Within PBE, ScAlO$_{3}$ (scandium aluminate) (R3c) (+2.4% uniaxial strain along [11-20]) is found to have a unit cell dimension a of 5.108 angstrom, a lattice constant c of 13.26 angstrom, a density ρ of 3.925 g/cm^3, a mean NN distance of 1.932 angstrom, a shortest Al–neighbor distance in the first coordination shell of 1.886 angstrom and a distance from Al to its farthest first-shell neighbor of 2.022 angstrom. In the lab, unstrained ScAlO3 (perovskite, Pnma) shows a density of 4.28 g/cm³.